First-principles data

triclinic Bi5SbWO12 in P1 by DFT (PBEsol) => direction-averaged optical dielectric constant 6.970, polarization-averaged long-wavelength refractive index 2.640
monoclinic copper niobium oxide (CuNbO3) in C2/m by r2SCAN+D3(BJ)-ATM (remark: without LO-TO splitting) => top zone-centre optical mode 883 cm^-1
Sc3AlN in Pm-3m by DFT (PBEsol) => electronic density of states near the Fermi level (within about 0.4 eV) 0.442 states/eV per atom, highest Γ-point phonon frequency of the simulation cell 516.2 cm^-1
Ba3MgO in Pm-3m, -2% biaxial strain in the (001) plane by hybrid DFT (HSE06) (remark: without LO-TO splitting) => top zone-centre optical mode 147 cm^-1
rhombohedral technetium silver fluoride (TcAgF6) in R-3 by DFT (PBEsol) (remark: doubtful) => volume per atom 15.0 Å³/atom
Al3PAs2 in Imm2, -1.5% biaxial strain in the (001) plane by GFN1-xTB (tight binding) => volume per atom 21.2 Å³/atom
tetragonal platinum palladium arsenide (PtPd5As) in P4/mmm by DFT (r2SCAN) => theoretical band-gap energy 0.00 eV
orthorhombic Ag2GeTe3 in Imm2 by PET-OMat-S (machine-learned potential) => Voigt–Reuss–Hill shear modulus 11.11 GPa, Young's modulus (Voigt–Reuss–Hill average) 30.46 GPa, Poisson's ratio (Voigt–Reuss–Hill average) 0.371, longitudinal wave velocity of the polycrystalline aggregate 3.070 km s⁻¹, transverse sound velocity vt of the polycrystalline aggregate 1.389 km s⁻¹, Debye temperature ΘD from the average sound velocity 146.5 K